compound & symmetry & case & method & remark & result \\
\hline
clean Cu(111) surface & - & Cl atom (bonded to Ta) of intact adsorbed TaCl5, coverage = 1.14/nm2 & RPBE ΔSCF on r²SCAN+rVV10 geometries & its lab check passed, but had no case like this; a charge-transfer final state, so the main line may lie higher & core-level Cl 2p3/2 binding energy (from the Fermi level, calibrated to one measured line) 198.06 eV \\
electron ionization of gaseous GeS with loss of a neutral sulfur atom to leave Ge⁺ + 2e⁻ & - & - & CCSD(T)//ωB97X-D3(BJ) & not checked against measurements & thermochemical threshold energy at 0 K 13.38 eV \\
Si & Fd3̄m & As_Si at the (111) CTB, net charge 0, dopant plus its carrier, as at high doping levels & HSE06 on r²SCAN geometries (VASP) & not checked against measurements; the cell has little or no gap & segregation energy (on the site nearest the fault plane, negative if bound) -0.015 eV; segregation energy (on the lowest site near the fault, negative if bound) -0.026 eV \\
the gas-phase abstraction Ru(PhEt)(chd) + OH → Ru(cyclo[C(CHCH3)CHCHCHCHCH])(chd) + H2O & - & PhEt: ethylbenzene, chd: 1,3-cyclohexadiene & PBE0-D3(BJ)//ωB97X-D3(BJ) & the same calculation in ωB97M-V missed its lab check on transition metals' reaction enthalpies & reaction enthalpy at 298 K -119.3 kJ/mol \\
adsorbed N₂ on the silicon-terminated (210) surface of HfSi (indexed with b < c < a) & - & - & rev-vdW-DF2 & this method missed its lab check & adsorption energy (negative if bound) -0.72 eV; formation energy (against NH3(g) and H2(g)) 0.96 eV \\
HCN on Al-terminated θ-CuAl₂(001) & - & - & rev-vdW-DF2 & this method missed its lab check on binding energies; the surface itself rearranges & harmonic free energy of adsorption at 10 Pa (200 °C) -0.45 eV; harmonic free energy of adsorption at 10 Pa (300 °C) -0.19 eV; harmonic free energy of adsorption at 10 Pa (400 °C) 0.07 eV \\
bcc Mo Σ33 (33.6°) asymmetric grain boundary (2̄ 1̄3 5)/(3̄ 3̄ 2) with an O interstitial & - & ML-potential energy ranking 3 of 90 (1 = lowest energy), solute loading 0.72 atoms per nm² & r²SCAN + Landauer transport & this method missed its lab check on pure metals' clean boundaries & specific resistance added to the clean boundary's 0.053 fΩ m²; specific resistance 0.891 fΩ m²; mean electron reflection probability (incident from the (-2 -13 5) grain) 52.3 %; mean electron reflection probability (incident from the (-3 -3 2) grain) 51.6 %; Landauer conductance per area 0.5833 ×10¹⁵ S/m² \\
hydroxyl-terminated α-Al₂O₃(0001) at a bridging OH coverage of 15.3 nm⁻² & - & Al atom (in C2H6AlO3; bonded to O and C, and to 3 O of the surface) of the adsorbed product of the step O-AlMe2* + O3 → O-AlMe(OOOMe)* (earlier: AlMe3 monomer binds at O-H and loses Me as CH4), coverage = 0.73/nm2 & r²SCAN ΔSCF on r²SCAN+rVV10 geometries & not checked against measurements; the product may have lower forms & core-level Al 2p3/2 binding-energy shift (relative to Al bonded to 3 C in gaseous AlMe3) -1.90 eV; initial-state part of the Al 2p3/2 shift (relative to Al bonded to 3 C in gaseous AlMe3) -0.93 eV; final-state (screening) part of the Al 2p3/2 shift (relative to Al bonded to 3 C in gaseous AlMe3) -0.97 eV \\
polar Pca2_1 Hf₀.₅Zr₀.₅O₂(001) slab between the (110) faces of two molybdenum electrodes shorted together & - & t = 8 cation layers, cation-ordered, Mo (bcc) strained to lattice-match the film, abrupt monodomain model, P = 0 for cubic fluorite, 1/2 excess O per outermost cation site at the upper interface & LDA on r²SCAN+rVV10 geometries & not checked against measurements; such voltages were far off in lab checks, mostly with the wrong sign & built-in voltage (top electron barrier minus bottom, at zero displacement field) -0.03 V \\
thermal TaSi₂ ALD with the tantalum precursor Ta((CH₃)₃CN)(N(CH₃)₂)3 pulsed before the co-reactant SiH₃Cl on silicon-terminated TaSi₂(101̄2) & - & doses: 10 Pa for 2 s then 100 Pa for 10 s, with 5 s purges & a mean-field microkinetic model on RPBE//rev-vdW-DF2 (worse than guessing on published processes) & this model missed its lab check; growth from the precursor alone may be false; the model has no sink for the precursor's carbon, so any that stays limits growth; some by-products' volatility is assumed; saturation is unsure, as dense layers rebuild the surface; no growth of TaSi2; that may be false, as this functional puts deposition too far uphill & net Si growth per cycle (100 °C) 0.00 atoms/nm²; net Ta growth per cycle (100 °C) 0.00 atoms/nm²; net Si growth per cycle (200 °C) 0.00 atoms/nm²; net Ta growth per cycle (200 °C) 0.00 atoms/nm²; net Si growth per cycle (300 °C) 0.00 atoms/nm²; net Ta growth per cycle (300 °C) 0.00 atoms/nm² \\
AbA-BcB-CaC-stacked WS₂/MoS₂/WS₂ heterotrilayer (bottom layer first) & - & sites labeled bottom to top, uppercase for anions and lowercase for cations, strained to the same lattice parameter & DFT-LDA & not checked against measurements & valence band maximum relative to the vacuum above -5.480 eV; conduction band minimum relative to the vacuum above -4.455 eV \\
bare Co(0001) & - & full inhibitor layer of (dimethylamino)trimethylsilane (bound by SiMe3(NMe2) → SiC5H14N* + ½ H2), 1.47 nm² cell, 2.0 molecules per nm² & RPBE//r²SCAN+rVV10 & r2SCAN+rVV10 missed its lab check on layers' densities and losses & mean reaction energy per molecule 1.31 eV; reaction energy of putting back the most weakly held molecule 1.55 eV \\
aqueous-phase ligand exchange equilibrium [Ru(H₂O)₆]³⁺ + CH₄N₂S ⇄ [Ru(CH₄N₂S)(H₂O)₅]³⁺ + H₂O & - & ligand, in any protonation state: thiourea & PBE0-D3(BJ)/SMD//B3LYP-D4 with no outer waters & the same calculation in ωB97M-V/SMD missed its lab check; the method's mean absolute error on like measurements is 8.8 log units & log10 of the binding constant at 25 °C 11.8 \\
amorphous In-Ga-Zn oxide (In:Ga:Zn = 1:3:2) & - & Ga atom (neighbours O at 1.81, 1.81, 1.85 and 1.94 Å; nearest metal Ga at 2.99 Å; 1.97 Å from the defect) at an O vacancy (charge +2; the missing O was bonded to 2 In and 1 Ga; nearest metals Ga at 2.0 Å, Ga at 2.4 Å, In at 2.4 Å, In at 3.0 Å and Ga at 3.0 Å) & r²SCAN & not checked against measurements; a learned potential made the glass; includes a lasting rearrangement of the glass; without the cell's charged background, about 0.2 eV higher per unit of positive charge; with the core hole its sign may differ & initial-state Ga 1s binding-energy shift (relative to its element's mean in the defect-free film) 0.66 eV; initial-state Ga 1s binding-energy shift (relative to the same atom without the defect) 0.45 eV \\
Mo(cyclo[CCHCHCHCH])Cp adsorbed on Si-terminated Mo3Si(110) & - & - & rev-vdW-DF2 & - & shortest bond from adsorbate Mo to surface Si 2.49 Å; shortest bond from adsorbate Mo to surface Mo 2.88 Å; shortest bond from adsorbate C to surface Mo 2.35 Å; shortest bond from adsorbate C to surface Si 2.00 Å; longest Mo-C bond length within the adsorbate 2.37 Å; longest C-C bond length within the adsorbate 1.50 Å \\
NF₃(ads) on β-Si₃N₄(0001), surface termination 6.0 NH₂/nm² + 6.0 NH/nm² & - & associative (non-dissociative) adsorption at 0.67 nm⁻² & HSE06-D3//r²SCAN+rVV10 & not checked against measurements & adsorption energy (negative if bound) -0.16 eV \\
180° DW on (101̄0) in wurtzite-type Al₀.₅₇₄Mg₀.₂₁₃Zr₀.₂₁₃N & - & inversion domain boundary of zigzag IDB* type, one randomly generated alloy arrangement with 216 sites & HSE06 on r²SCAN+rVV10 geometries & not checked against measurements; the path didn't fully converge & mean barrier for the wall to move one step, held flat 223 mJ/m² \\
WO3 & P21/c & Mo on W's site, with the pure elements as reservoirs & HSE & not converged with the cell's size; a hybrid suits this metal reservoir poorly; not checked against measurements & formation energy with Fermi level at valence band top (charge -2) 6.28 eV \\
CoAl & Pm3̄m & carbon trapped by the cobalt vacancy, C with 1 Co and 4 Al neighbors & r²SCAN & not checked against measurements; run without spin, though r2SCAN would give the crystal moments & binding energy of interstitial C to the vacancy (positive if they attract, without zero-point energy) 0.40 eV; binding energy of interstitial C to the vacancy (positive if they attract, with zero-point energy) 0.44 eV \\
BaCdGe & P6₃/mmc & at the r2SCAN equilibrium geometry & r²SCAN+SOC + Boltzmann transport with a constant relaxation time & the same calculation in r2SCAN missed its lab check on Hall coefficients for a constant mean free path; its Fermi surface is small, so slight doping could change this greatly; the mean Hall coefficient's sign depends on the scattering that is assumed; so anisotropic that a polycrystal's value can lie far from the mean & ordinary weak-field Hall coefficient at 295 K (negative if electron-like) (field along a) 124 ×10⁻¹⁰ m³/C; ordinary weak-field Hall coefficient at 295 K (negative if electron-like) (field along c) 529 ×10⁻¹⁰ m³/C; ordinary weak-field Hall coefficient at 295 K (negative if electron-like) (averaged over directions) 259 ×10⁻¹⁰ m³/C \\
BN & P6₃mc & IDB* inversion domain boundary on (112̄0), image separation of 30 Å & TASK on r²SCAN geometries & not checked against measurements; a shift away from the gap comes only from the repetition & theoretical band gap narrowing 0.023 eV; valence band edge relative to the perfect crystal's -0.009 eV; conduction band edge relative to the perfect crystal's -0.032 eV \\
CH₃C(CH₂)CH₂(ads) on IrAl(110) with Al/Ir termination & - & - & rev-vdW-DF2 & this method missed its lab check & formation energy (against CH4(g) and H2(g)) 2.46 eV \\
TiSi & Pnma & at stoichiometry & RPBE + transition-state theory with r²SCAN vibrations & the same calculation in r2SCAN missed its lab check on diffusion in compounds; leaves out a mechanism that could be faster; a lower path may exist & Arrhenius activation energy at 300 °C of the net-transport (not tracer) diffusivity of Si (along b) 2.76 eV; log10 of the net-transport (not tracer) diffusivity of Si in cm²/s at 100 °C (along b) -38.7; log10 of the net-transport (not tracer) diffusivity of Si in cm²/s at 300 °C (along b) -25.6; log10 of the net-transport (not tracer) diffusivity of Si in cm²/s at 400 °C (along b) -22.0 \\
AlMe3 adsorbed on α-quartz SiO2(10-10) with 7.6 vicinal silanols per nm² & - & associative (non-dissociative) adsorption at 0.76 nm⁻² & r²SCAN+rVV10 & this method missed its lab check; counts from the monomer, though the vapour can be largely dimers & adsorption energy (negative if bound) -1.15 eV \\